Relaxed structures from a DFT study of an extra C atom in amorphous Ta50N32O18

They can include metastable forms, forms that only their symmetry keeps from distorting, and reference structures, such as a clean host or a free molecule. Many lattices were held, and may come from another functional. Learned potentials proposed many of the starting structures, and made any amorphous part.

A cell of the glass after its guest was taken out (36 N, 20 O and 56 Ta atoms), relaxed in r2SCAN:
112
Lattice="11.3117 -0.0504 -0.1958 -0.054 11.1777 -0.075 -0.2001 -0.0748 10.9276" pbc="T T T"
N 8.023 3.313 0.045
O 3.439 0.973 0.525
Ta 9.657 2.023 0.508
N 1.617 5.822 0.544
N 6.003 8.794 0.504
Ta 3.605 4.691 0.559
O 0.573 9.72 0.593
Ta 9.832 9.854 0.61
Ta 11.131 6.923 0.734
N 5.523 3.904 0.791
Ta 9.05 5.013 0.998
O 0.328 2.182 1.07
N 4.33 6.678 1.095
Ta 7.832 7.832 1.06
O 7.942 1.069 1.277
Ta 0.534 4.179 1.279
N 3.124 9.47 1.26
Ta 6.526 10.623 1.409
Ta 6.958 2.838 1.736
O 10.295 0.387 1.933
N 2.622 3.63 1.965
Ta 3.683 0.077 2.124
N 8.377 9.635 2.118
O 5.536 1.19 2.221
Ta 5.728 5.541 2.202
Ta 2.489 6.657 2.218
N 9.418 6.794 2.2
Ta 4.723 8.474 2.221
Ta 1.231 9.101 2.514
O 1.724 0.073 2.737
N 7.672 4.628 2.682
N 6.647 7.321 3.032
Ta 0.371 1.68 3.06
Ta 8.799 0.442 3.341
Ta 9.859 8.557 3.296
Ta 9.44 3.532 3.42
N 0.209 3.717 3.486
Ta 3.554 4.281 3.509
N 7.791 2.189 3.819
Ta 0.064 5.817 3.875
Ta 6.928 9.252 3.947
N 2.233 5.821 4.064
Ta 8.328 6.235 4.084
O 3.917 0.257 4.214
N 0.14 9.744 4.208
Ta 5.984 1.205 4.347
N 4.859 8.699 4.349
Ta 6.573 3.919 4.434
O 1.855 1.871 4.47
O 4.635 2.88 4.46
N 8.826 9.982 4.551
Ta 2.95 7.852 4.662
Ta 1.915 10.749 4.754
Ta 5.613 6.649 4.941
N 10.119 7.182 4.971
Ta 10.396 11.077 5.324
Ta 0.346 2.91 5.6
Ta 8.573 2.258 5.861
Ta 0.474 8.374 5.858
Ta 4.7 10.269 5.896
Ta 3.231 2.116 5.955
N 7.424 6.954 5.959
N 5.734 4.794 6.107
Ta 2.16 5.234 6.051
N 6.692 9.522 6.064
N 3.853 6.727 6.169
Ta 8.721 8.65 6.156
N 5.213 1.084 6.301
Ta 10.748 5.795 6.544
O 0.848 10.388 6.517
N 10.507 1.623 6.578
O 9.059 10.629 6.95
Ta 7.662 5.097 7.028
Ta 7.077 0.177 7.124
Ta 5.673 2.915 7.093
N 0.615 4.239 7.206
N 3.467 3.718 7.253
O 9.003 3.625 7.458
Ta 6.264 8.117 7.559
Ta 4.51 5.485 7.697
Ta 2.868 7.855 7.7
Ta 2.289 0.261 7.78
N 0.68 7.329 7.759
N 9.364 6.091 8.038
N 8.209 8.505 8.298
Ta 10.219 0.613 8.437
Ta 1.84 3.066 8.469
N 6.34 6.182 8.552
O 10.81 9.88 8.63
Ta 10.384 8.032 8.662
N 2.378 9.683 8.731
Ta 4.427 10.045 8.718
O 0.821 1.224 8.808
Ta 7.799 2.481 8.797
O 7.667 0.349 9.031
N 5.723 2.549 9.133
Ta 10.054 4.411 9.232
N 9.778 2.338 9.437
Ta 1.243 5.997 9.398
Ta 8.102 6.704 9.583
O 4.37 5.244 9.699
Ta 6.945 9.606 9.728
Ta 4.181 1.478 9.832
N 2.81 7.273 9.769
N 0.607 4.041 9.916
Ta 6.346 4.5 9.944
O 3.045 3.087 10.043
Ta 4.932 7.308 10.114
O 9.804 0.169 10.436
O 5.378 11.033 10.39
Ta 1.954 8.909 10.475
N 9.525 7.98 10.639

A cell of the glass with one added C atom (1 C, 36 N, 20 O and 56 Ta atoms), relaxed in r2SCAN:
113
Lattice="11.3117 -0.0504 -0.1958 -0.054 11.1777 -0.075 -0.2001 -0.0748 10.9276" pbc="T T T"
N 7.971 3.318 0.08
N 6.968 6.162 0.304
N 1.388 6.627 0.337
Ta 3.784 4.639 0.414
O 3.583 0.878 0.496
Ta 9.684 2.148 0.556
O 0.469 9.289 0.568
Ta 10.824 7.239 0.729
Ta 9.844 10.054 0.714
N 5.478 3.813 0.856
Ta 8.927 5.108 0.983
O 0.351 2.414 1.106
Ta 0.401 4.403 1.121
N 4.253 6.634 1.07
Ta 7.493 7.997 1.219
O 8.002 1.089 1.345
Ta 6.553 10.65 1.402
N 3.015 9.515 1.453
N 2.358 4.332 1.709
Ta 6.957 2.812 1.819
O 10.38 0.494 2.047
Ta 2.382 6.464 2.102
N 9.212 6.943 2.143
Ta 3.57 0.268 2.225
Ta 4.59 8.456 2.17
N 8.352 9.753 2.171
O 5.521 1.218 2.322
Ta 5.696 5.557 2.268
Ta 1.163 9.041 2.639
O 1.647 -0.014 2.733
N 7.613 4.645 2.715
O 2.751 2.179 3.034
Ta 0.534 1.753 3.109
N 6.62 7.335 3.105
Ta 9.788 8.594 3.311
Ta 8.818 0.503 3.409
Ta 9.419 3.596 3.399
N 0.184 3.761 3.544
Ta 3.457 4.055 3.456
N 7.769 2.22 3.834
Ta 0.079 5.838 3.912
N 2.237 5.684 4.014
Ta 6.883 9.333 3.968
Ta 8.29 6.247 4.065
N 4.799 8.704 4.312
N 0.106 9.765 4.269
O 3.854 0.217 4.4
Ta 5.992 1.173 4.417
Ta 6.519 3.929 4.457
Ta 2.892 7.734 4.556
N 8.861 10.045 4.586
O 4.653 2.862 4.757
N 10.067 7.155 4.918
Ta 1.932 10.604 4.913
Ta 5.582 6.703 4.972
C 1.076 1.336 5.094
Ta 10.519 -0.005 5.498
Ta 0.144 3.082 5.696
Ta 2.942 2.131 5.805
Ta 0.422 8.329 5.829
Ta 8.531 2.284 5.86
N 7.413 6.976 5.941
Ta 4.692 10.159 5.912
Ta 2.163 5.153 6.008
N 5.735 4.839 6.126
N 3.76 6.644 6.074
Ta 8.719 8.647 6.107
N 6.692 9.543 6.099
N 5.341 0.885 6.4
Ta 10.712 5.862 6.541
N 10.4 1.681 6.685
O 0.846 10.28 6.653
Ta 5.575 2.852 7
O 9.11 10.627 6.957
Ta 7.609 5.113 7.064
Ta 7.19 0.174 7.194
N 3.414 3.703 7.185
N 0.612 4.357 7.345
O 8.977 3.664 7.426
Ta 4.509 5.504 7.619
Ta 2.865 7.867 7.594
Ta 6.261 8.186 7.627
N 0.684 7.41 7.73
Ta 2.344 0.123 7.936
N 9.295 6.1 8.002
N 8.257 8.481 8.214
Ta 1.85 3.076 8.446
Ta 10.184 0.647 8.51
N 6.35 6.187 8.524
Ta 10.338 8.084 8.551
Ta 7.814 2.498 8.739
O 10.755 9.922 8.697
O 0.866 1.228 8.777
N 2.466 9.583 8.905
Ta 4.53 9.908 9.024
O 7.996 0.363 9.089
N 5.72 2.536 9.066
Ta 9.953 4.472 9.234
Ta 1.206 6.051 9.282
N 9.78 2.438 9.457
O 4.448 5.121 9.611
Ta 8.101 6.746 9.572
N 2.953 7.085 9.586
Ta 4.231 1.44 9.797
Ta 7.333 9.652 9.751
Ta 6.396 4.433 9.893
O 3.041 3.018 10.036
N 0.593 4.225 10.022
Ta 4.968 7.173 10.139
O 5.676 10.978 10.365
O 10.128 0.328 10.559
Ta 2.142 8.613 10.616
N 8.968 8.346 10.678

A cell of the glass after its guest was taken out (36 N, 20 O and 56 Ta atoms), relaxed in r2SCAN:
112
Lattice="11.3117 -0.0504 -0.1958 -0.054 11.1777 -0.075 -0.2001 -0.0748 10.9276" pbc="T T T"
N 7.982 3.32 0.074
N 6.951 6.162 0.294
Ta 3.784 4.638 0.422
N 1.364 6.597 0.387
O 3.569 0.933 0.563
Ta 9.702 2.14 0.567
O 0.47 9.309 0.591
Ta 10.82 7.244 0.729
Ta 9.854 10.067 0.721
N 5.482 3.816 0.85
Ta 8.928 5.103 0.982
N 4.257 6.631 1.056
O 0.35 2.417 1.157
Ta 0.416 4.413 1.154
Ta 7.503 7.991 1.206
O 7.999 1.089 1.328
N 3.003 9.525 1.414
Ta 6.57 10.645 1.385
Ta 6.969 2.812 1.809
N 2.395 4.308 1.755
O 10.379 0.504 2.07
Ta 2.409 6.48 2.124
N 9.21 6.946 2.143
Ta 4.601 8.461 2.146
Ta 3.63 0.159 2.234
N 8.354 9.75 2.17
O 5.521 1.196 2.327
Ta 5.716 5.576 2.252
Ta 1.166 9.073 2.647
N 7.621 4.649 2.702
O 1.694 0.044 2.87
N 6.623 7.338 3.093
Ta 0.585 1.805 3.174
Ta 9.783 8.59 3.304
Ta 8.797 0.487 3.411
O 2.644 2.293 3.401
Ta 9.424 3.623 3.398
N 0.187 3.808 3.536
Ta 3.503 4.164 3.503
N 7.775 2.224 3.833
Ta 0.078 5.846 3.916
N 2.244 5.747 4.033
Ta 6.881 9.32 3.955
Ta 8.296 6.244 4.069
N 4.805 8.694 4.294
N 0.105 9.782 4.264
O 3.893 0.223 4.388
Ta 6.006 1.142 4.415
Ta 6.545 3.935 4.451
Ta 2.89 7.785 4.567
N 8.82 10.013 4.589
O 4.712 2.872 4.753
N 10.071 7.163 4.936
Ta 1.953 10.612 4.925
Ta 5.584 6.696 4.968
Ta 10.413 11.09 5.39
Ta 2.848 2.258 5.582
Ta 0.183 2.959 5.661
Ta 8.542 2.268 5.858
Ta 0.412 8.354 5.851
Ta 4.707 10.136 5.887
Ta 2.14 5.172 6.006
N 7.403 6.953 5.953
N 5.731 4.818 6.122
N 3.765 6.665 6.08
Ta 8.715 8.618 6.113
N 6.696 9.521 6.095
N 5.41 0.823 6.416
N 10.447 1.616 6.626
Ta 10.695 5.837 6.552
O 0.833 10.352 6.612
Ta 5.559 2.799 6.976
O 9.125 10.594 6.976
N 3.395 3.672 7.133
Ta 7.601 5.088 7.069
Ta 7.245 0.153 7.189
N 0.573 4.295 7.269
O 8.988 3.644 7.422
Ta 4.49 5.473 7.6
Ta 2.865 7.854 7.605
Ta 6.246 8.174 7.617
N 0.673 7.382 7.723
Ta 2.407 0.174 7.855
N 9.279 6.09 8.006
N 8.242 8.472 8.213
Ta 1.829 3.063 8.404
Ta 10.225 0.637 8.503
N 6.332 6.176 8.517
Ta 10.327 8.068 8.564
Ta 7.811 2.481 8.736
O 10.757 9.904 8.71
O 0.879 1.214 8.77
N 2.426 9.624 8.851
Ta 4.506 9.915 9.01
O 7.997 0.357 9.102
N 5.713 2.516 9.068
Ta 9.949 4.464 9.24
Ta 1.172 6.074 9.327
N 9.787 2.421 9.453
O 4.418 5.121 9.598
Ta 8.083 6.741 9.572
N 2.915 7.106 9.603
Ta 7.32 9.652 9.738
Ta 4.213 1.476 9.828
Ta 6.383 4.433 9.888
O 3.013 3.038 10.014
N 0.595 4.225 10.011
Ta 4.935 7.173 10.108
O 5.649 10.982 10.354
O 10.147 0.328 10.564
Ta 2.115 8.67 10.551
N 8.981 8.352 10.666

A cell of the glass with one added C atom (1 C, 36 N, 20 O and 56 Ta atoms), relaxed in r2SCAN:
113
Lattice="11.033 0.027 0.0699 0.0277 11.1666 0.1442 0.0723 0.1456 11.45" pbc="T T T"
Ta 6.16 3.77 0.326
N 5.396 5.728 0.36
Ta 5.413 0.57 0.508
Ta 8.261 1.667 0.457
N 2.067 1.345 0.587
N 4.625 2.488 0.658
Ta 5.422 8.915 0.688
N 10.902 5.246 0.817
O 8.385 6.332 0.769
Ta 0.044 9.56 1.007
Ta 9.078 4.316 1.07
N 1.993 7.01 1.123
N 10.157 2.489 1.248
N 9.133 10.895 1.162
N 3.859 10.446 1.421
Ta 3.712 6.009 1.672
Ta 1.149 2.977 1.907
Ta 6.801 5.97 1.934
O 10.28 7.856 1.864
N 2.827 4.175 1.959
N 6.732 8.283 2.134
Ta 2.803 8.653 2.124
Ta 1.927 0.137 2.24
Ta 7.435 10.279 2.403
N 5.902 4.063 2.515
Ta 0.646 6.216 2.549
Ta 9.893 0.792 2.628
Ta 4.245 2.785 2.753
Ta 7.347 2.62 2.921
N 8.441 4.76 2.93
N 0.138 10.213 2.952
N 5.149 6.409 3.24
N 0.518 4.35 3.331
Ta 4.775 10.995 3.345
C 0.823 1.487 3.451
N 5.904 1.474 3.585
O 4.266 8.885 3.576
Ta 9.957 8.768 3.773
O 8.98 2.155 4.025
Ta 2.472 4.449 4.166
N 10.484 6.75 4.196
Ta 6.361 7.937 4.161
N 6.605 10.089 4.302
Ta 3.519 7.028 4.431
Ta 5.415 4.755 4.529
Ta 8.729 5.84 4.553
O 8.292 7.911 4.623
Ta 10.846 2.908 4.692
Ta 2.604 1.547 4.791
Ta 0.496 10.849 4.914
Ta 8.354 0.194 5.021
O 6.909 3.449 5.021
N 4.202 0.212 5.334
O 6.818 6.107 5.276
Ta 0.851 7.736 5.391
Ta 3.166 9.554 5.354
Ta 5.563 1.867 5.575
N 1.6 3.29 5.696
N 9.54 4.466 5.716
N 3.76 5.332 5.707
N 4.917 8.248 5.844
Ta 5.851 10.173 6.288
Ta 8.418 2.803 6.373
N 1.508 0.694 6.599
Ta 9.671 9.391 6.664
N 2.466 8.224 6.825
N 0.484 6.288 6.948
N 7.723 9.91 6.879
Ta 10.439 1.03 7.028
Ta 3.376 3.567 6.956
O 5.394 3.304 7.097
Ta 0.057 4.125 7.065
Ta 2.49 6.099 7.289
O 8.823 7.582 7.343
Ta 3.564 0.479 7.415
Ta 1.373 9.87 7.492
N 5.693 0.586 7.604
Ta 4.395 8.242 7.889
Ta 7.806 0.362 8.055
N 7.669 2.576 8.243
N 1.804 4.247 8.259
Ta 10.539 7.395 8.382
Ta 1.501 2.075 8.535
Ta 7.347 8.484 8.563
N 3.604 2.275 8.737
N 5.823 7.072 8.797
Ta 5.724 2.241 8.899
O 10.259 4.816 8.996
N 3.138 6.926 9.036
N 10.699 1.252 9.126
Ta 9.51 2.938 9.137
O 2.225 11.11 9.062
O 0.805 8.771 9.182
Ta 10.307 10.371 9.386
Ta 5.453 10.476 9.562
O 9.094 7.097 9.738
O 5.585 4.057 9.817
Ta 4.668 5.909 9.862
N 6.85 0.858 10.146
Ta 0.917 4.458 10.147
O 0.635 6.612 10.066
O 3.887 9.231 10.239
N 6.681 8.921 10.483
O 2.923 4.652 10.613
Ta 2.228 7.908 10.711
Ta 3.172 2.676 10.751
O 8.157 3.711 10.887
O 0.6 10.851 10.892
Ta 0.263 1.756 11.019
O 9.718 9.118 11.037
Ta 8.016 10.42 10.97
Ta 2.702 10.743 11.094
Ta 10.135 7.132 11.397

A cell of the glass with one added C atom (1 C, 36 N, 20 O and 56 Ta atoms), relaxed in r2SCAN:
113
Lattice="11.033 0.027 0.0699 0.0277 11.1666 0.1442 0.0723 0.1456 11.45" pbc="T T T"
Ta 6.194 3.822 0.272
N 5.463 5.769 0.311
Ta 8.265 1.718 0.382
Ta 5.449 0.603 0.454
N 4.673 2.518 0.547
Ta 5.396 8.954 0.609
N 10.985 5.118 0.737
N 1.948 1.657 0.811
O 8.522 6.42 0.9
Ta 9.057 4.372 1.062
Ta 11.026 9.726 1.106
N 9.158 10.953 1.084
N 10.069 2.506 1.169
N 1.962 7.041 1.165
C 3.851 10.579 1.392
Ta 0.955 3.388 1.594
Ta 3.764 6.058 1.566
N 2.866 4.238 1.879
Ta 6.851 6.037 1.919
O 10.478 7.963 1.957
N 6.723 8.311 2.084
Ta 2.854 8.764 2.075
Ta 1.854 0.3 2.327
Ta 7.464 10.286 2.361
N 5.882 4.057 2.454
Ta 9.882 0.866 2.578
Ta 4.207 2.758 2.645
Ta 7.329 2.624 2.858
N 8.404 4.718 2.925
Ta 0.949 6.435 2.894
N 0.146 10.281 3.012
N 5.154 6.408 3.191
N 0.567 4.484 3.326
Ta 4.786 10.985 3.31
O 4.361 8.883 3.527
N 5.843 1.517 3.558
Ta 9.807 8.862 3.777
N 1.91 8.164 3.893
O 8.969 2.18 3.967
Ta 2.524 4.323 4.118
Ta 6.365 7.969 4.117
N 10.407 6.872 4.231
N 6.61 10.116 4.263
Ta 5.474 4.74 4.429
Ta 3.58 6.979 4.426
Ta 10.905 2.834 4.53
Ta 8.695 5.86 4.535
O 8.255 7.976 4.743
Ta 2.614 1.448 4.844
Ta 8.342 0.232 4.974
O 6.904 3.434 4.98
Ta 0.404 10.883 4.963
Ta 3.093 9.51 5.198
N 4.196 0.143 5.327
O 6.819 6.1 5.266
Ta 0.712 7.721 5.548
Ta 5.574 1.854 5.552
N 1.629 3.187 5.644
N 9.599 4.427 5.584
N 3.792 5.252 5.64
N 4.908 8.27 5.798
Ta 8.45 2.821 6.287
Ta 5.847 10.156 6.251
N 1.514 0.672 6.612
Ta 9.662 9.409 6.737
N 2.454 8.202 6.763
N 7.728 9.969 6.838
Ta 3.419 3.544 6.919
Ta 0.145 4.103 6.888
Ta 10.454 1.088 7.014
N 0.467 6.256 7.002
O 5.426 3.32 7.059
Ta 2.514 6.077 7.275
Ta 3.595 0.471 7.398
O 8.821 7.6 7.47
Ta 1.384 9.863 7.488
N 5.723 0.618 7.556
Ta 4.367 8.256 7.849
Ta 7.83 0.401 8.039
N 7.699 2.62 8.178
N 1.834 4.202 8.181
Ta 1.564 2.055 8.537
Ta 10.57 7.379 8.48
Ta 7.285 8.515 8.514
N 3.659 2.293 8.741
N 5.801 7.102 8.729
Ta 5.762 2.301 8.852
O 10.323 4.765 8.887
N 3.133 6.949 9.002
O 2.265 11.107 9.028
N 10.726 1.241 9.105
Ta 9.54 2.954 9.078
O 0.853 8.773 9.19
Ta 10.34 10.358 9.387
Ta 5.494 10.519 9.505
O 5.658 4.118 9.761
Ta 4.657 5.934 9.836
O 9.267 6.972 9.895
N 6.893 0.899 10.107
Ta 0.954 4.475 10.107
O 0.751 6.622 10.084
O 3.942 9.256 10.167
N 6.702 8.929 10.429
O 2.984 4.663 10.502
Ta 2.305 7.946 10.742
Ta 3.106 2.682 10.792
O 8.194 3.762 10.832
Ta 8.036 10.412 10.918
O 0.672 10.851 10.862
Ta 0.237 1.712 10.997
O 9.758 9.107 11.067
Ta 2.753 10.729 11.062
Ta 10.342 7.11 11.511

A cell of the glass after its guest was taken out (36 N, 20 O and 56 Ta atoms), relaxed in r2SCAN:
112
Lattice="11.033 0.027 0.0699 0.0277 11.1666 0.1442 0.0723 0.1456 11.45" pbc="T T T"
Ta 6.233 3.862 0.242
N 5.503 5.814 0.287
Ta 8.251 1.701 0.383
N 4.742 2.52 0.401
Ta 5.443 0.556 0.463
Ta 5.451 8.836 0.577
N 10.99 5.117 0.758
N 2.042 1.659 0.912
O 8.565 6.407 0.943
Ta 0.052 9.712 1.049
Ta 9.063 4.356 1.118
N 9.13 10.936 1.112
N 10.057 2.495 1.171
N 2.018 7.078 1.164
Ta 0.938 3.404 1.617
Ta 3.801 6.049 1.558
N 2.851 4.261 1.891
Ta 6.875 6.052 1.942
O 10.503 7.967 1.951
Ta 2.866 8.79 2.043
N 6.719 8.309 2.06
Ta 4.123 2.637 2.394
N 5.818 4.028 2.402
Ta 7.453 10.291 2.362
Ta 1.741 0.399 2.468
Ta 9.856 0.866 2.595
Ta 7.274 2.562 2.899
Ta 0.958 6.443 2.895
N 8.354 4.677 2.958
N 0.101 10.246 3.034
N 5.184 6.446 3.183
Ta 4.716 11.057 3.228
N 0.588 4.496 3.351
O 4.362 8.967 3.447
N 5.585 1.668 3.615
Ta 9.737 8.837 3.725
N 1.926 8.162 3.866
O 8.955 2.184 3.992
Ta 2.558 4.311 4.119
Ta 6.414 8.003 4.106
N 10.382 6.866 4.208
N 6.573 10.167 4.237
Ta 5.468 4.744 4.334
Ta 3.609 6.991 4.41
Ta 10.907 2.845 4.513
Ta 8.667 5.874 4.557
Ta 2.579 1.486 4.917
O 8.28 8.021 4.906
Ta 8.306 0.231 4.961
O 6.861 3.44 4.992
Ta 0.352 10.847 5.006
O 6.788 6.114 5.245
Ta 3.072 9.516 5.173
N 4.173 0.169 5.313
Ta 0.714 7.702 5.526
Ta 5.635 1.831 5.615
N 9.594 4.425 5.586
N 3.813 5.259 5.63
N 1.576 3.228 5.674
N 4.902 8.288 5.748
Ta 5.82 10.167 6.235
Ta 8.451 2.815 6.305
N 1.493 0.661 6.625
N 2.456 8.196 6.735
Ta 9.634 9.368 6.692
N 7.705 9.967 6.842
Ta 3.459 3.539 6.923
Ta 0.118 4.115 6.903
N 0.466 6.257 7
Ta 10.439 1.073 7.053
O 5.445 3.308 7.106
Ta 2.518 6.061 7.255
Ta 3.585 0.476 7.408
O 8.816 7.563 7.5
Ta 1.38 9.853 7.48
N 5.715 0.615 7.573
Ta 4.347 8.273 7.834
Ta 7.827 0.399 8.049
N 7.707 2.613 8.207
N 1.847 4.201 8.166
Ta 10.566 7.371 8.482
Ta 7.279 8.513 8.485
Ta 1.571 2.054 8.551
N 5.797 7.111 8.695
N 3.665 2.273 8.757
Ta 5.768 2.304 8.887
O 10.34 4.771 8.909
N 3.129 6.916 8.976
N 10.743 1.247 9.144
Ta 9.556 2.95 9.097
O 2.283 11.073 9.061
O 0.849 8.765 9.18
Ta 10.366 10.365 9.401
Ta 5.495 10.499 9.501
O 5.716 4.158 9.725
Ta 4.677 5.938 9.808
O 9.284 6.967 9.926
O 3.952 9.204 10.014
N 6.893 0.871 10.118
Ta 0.979 4.469 10.114
O 0.77 6.621 10.098
N 6.725 8.917 10.403
O 3.013 4.661 10.516
Ta 2.334 7.954 10.709
Ta 3.071 2.664 10.794
O 8.226 3.768 10.851
Ta 8.061 10.397 10.91
O 0.736 10.859 10.894
Ta 0.27 1.706 11.031
O 9.804 9.117 11.081
Ta 2.844 10.669 11.072
Ta 10.364 7.11 11.521
